DFT results

crystal & space group & system & theory & result \\
\hline
Mo$_2$Ge$_2$C & P6$_3$/mmc, #194 & (0001) surface plane, slab: large & the study of adsorption in BEEF-vdW (on RPBE's structures) & standard deviation of the hydrogen adsorption energy over the BEEF-vdW ensemble 0.11 eV; standard deviation of the nitrogen adsorption energy over the BEEF-vdW ensemble 0.32 eV; BEEF-vdW ensemble uncertainty in the adsorption energy difference between H and N 0.24 eV \\
TiV3Al2C2 & P3m1 & (0001) surface & the study of adsorption in BEEF-vdW (on RPBE's structures) & standard deviation of the hydrogen adsorption energy over the BEEF-vdW ensemble 0.08 eV; BEEF-vdW uncertainty in the adsorption energy of OH 0.30 eV; σ$_{BEEF}$-vdW(ΔE$_{ads}$(H) − ΔE$_{ads}$(OH)) 0.23 eV \\
α-ThSi2-type strontium disilicide & - & (1 1 2) surface plane & the study of adsorption in BEEF-vdW (on RPBE's structures) & standard deviation of the hydrogen adsorption energy over the BEEF-vdW ensemble 0.07 eV; BEEF-vdW uncertainty in the adsorption energy of CO 0.15 eV; σ$_{BEEF}$-vdW(ΔE$_{ads}$(H) − ΔE$_{ads}$(CO)) 0.11 eV \\
L12 hafnium trialuminide & - & (1 1 1) surface plane, slab: large & the study of adsorption in BEEF-vdW (on RPBE's structures) & standard deviation of the hydrogen adsorption energy over the BEEF-vdW ensemble 0.06 eV \\
C40 tantalum disilicide & - & (0001) surface plane & the study of adsorption in BEEF-vdW (on RPBE's structures) & standard deviation of the hydrogen adsorption energy over the BEEF-vdW ensemble 0.18 eV; BEEF-vdW uncertainty in the adsorption energy of CO 0.11 eV; σ$_{BEEF}$-vdW(ΔE$_{ads}$(H) − ΔE$_{ads}$(CO)) 0.17 eV \\
ScZr3 & P63/mmc & (0001) surface & the study of adsorption in BEEF-vdW (on RPBE's structures) & standard deviation of the hydrogen adsorption energy over the BEEF-vdW ensemble 0.07 eV \\
NiSi2 & Fm-3m & (111) surface & the study of adsorption in BEEF-vdW (on RPBE's structures) & standard deviation of the hydrogen adsorption energy over the BEEF-vdW ensemble 0.11 eV; standard deviation of the sulfur adsorption energy over the BEEF-vdW ensemble 0.12 eV; BEEF-vdW ensemble uncertainty in the adsorption energy difference between H and S 0.11 eV \\
CsPd2Te3 & P-3m1 & (0001) surface & the study of adsorption in BEEF-vdW (on RPBE's structures) & standard deviation of the hydrogen adsorption energy over the BEEF-vdW ensemble 0.11 eV; standard deviation of the sulfur adsorption energy over the BEEF-vdW ensemble 0.10 eV; BEEF-vdW ensemble uncertainty in the adsorption energy difference between H and S 0.14 eV \\